{"formula": "trigonal Cu2GaAlO4", "sg": "P-3m1, no. 164", "case": "neutral Cu vacancy (V_Cu), (0001)-oriented, in-plane biaxial strain of -1.2%, supercell size 32 atoms", "xc": "DFT (PBEsol)", "mean outward shift of the defect site's first shell of neighbours [Å]": 0.039, "largest shift of a host atom [Å]": 0.047}
{"formula": "trigonal WMoSe2Te2", "sg": "P3m1, no. 156", "case": "neutral Se vacancy (V_Se) (next to 3 W), supercell of 24 atoms", "xc": "rev-vdW-DF2", "mean outward shift of the defect site's first shell of neighbours [Å]": -0.113, "largest shift of a host atom [Å]": 0.136}
{"formula": "cubic ZnCdAl4O8", "sg": "F-43m, no. 216", "case": "neutral Cd-on-Al antisite defect (Cd_Al), supercell of 28 atoms", "xc": "DFT (PBEsol)", "mean outward shift of the defect site's first shell of neighbours [Å]": 0.239, "largest shift of a host atom [Å]": 0.311}
{"formula": "tetragonal Li5CuO2S", "sg": "P4/mmm, no. 123", "case": "neutral Li-on-Cu antisite defect (Li_Cu), supercell of 36 atoms", "xc": "DFT (PBE)", "mean outward shift of the defect site's first shell of neighbours [Å]": -0.032, "largest shift of a host atom [Å]": 0.038}
{"formula": "monoclinic ordered TiSi0.5Ge0.5", "sg": "P2/m, no. 10", "case": "neutral Ge vacancy (V_Ge), supercell of 24 atoms", "xc": "DFT (PBE)", "mean outward shift of the defect site's first shell of neighbours [Å]": -0.037, "largest shift of a host atom [Å]": 0.227}
{"formula": "trigonal GeBiSb3Te7", "sg": "P3m1, no. 156", "case": "neutral Te vacancy (V_Te) (site 6 of 7), supercell of 36 atoms", "xc": "rev-vdW-DF2", "mean outward shift of the defect site's first shell of neighbours [Å]": -0.160, "largest shift of a host atom [Å]": 0.388}
{"formula": "monoclinic InGa2As3", "sg": "Cm, no. 8", "case": "neutral As vacancy (V_As) (next to 3 Ga and 1 In), supercell of 30 atoms", "xc": "DFT (LDA)", "mean outward shift of the defect site's first shell of neighbours [Å]": -0.236, "largest shift of a host atom [Å]": 0.987}
{"formula": "2Ha-TaSe2", "case": "neutral Se vacancy (V_Se), supercell of 24 atoms", "xc": "r²SCAN+D3(BJ)", "mean outward shift of the defect site's first shell of neighbours [Å]": 0.240, "largest shift of a host atom [Å]": 0.530}
{"formula": "monoclinic ordered Hf0.125Ti0.875Si", "sg": "Pm, no. 6", "case": "neutral Ti vacancy (V_Ti) (site 6 of 7), supercell of 32 atoms", "xc": "DFT (r2SCAN)", "mean outward shift of the defect site's first shell of neighbours [Å]": -0.059, "largest shift of a host atom [Å]": 0.117}
{"formula": "trigonal ordered In0.5Al0.5N", "sg": "P3m1, no. 156", "case": "neutral Al-on-In antisite defect (Al_In) (site 2 of 4), supercell of 48 atoms", "xc": "DFT (PBE)", "mean outward shift of the defect site's first shell of neighbours [Å]": -0.218, "largest shift of a host atom [Å]": 0.272}
{"formula": "cubic Y2O3", "sg": "Ia-3, no. 206", "case": "neutral O vacancy (V_O), supercell of 40 atoms", "xc": "DFT (PBE)", "mean outward shift of the defect site's first shell of neighbours [Å]": 0.056, "largest shift of a host atom [Å]": 0.087}
{"formula": "TaWSi4", "sg": "Cmmm", "case": "neutral Ta vacancy, 36-atom cell", "xc": "DFT (r2SCAN)", "mean outward shift of the defect site's first shell of neighbours [Å]": -0.077, "largest shift of a host atom [Å]": 0.124}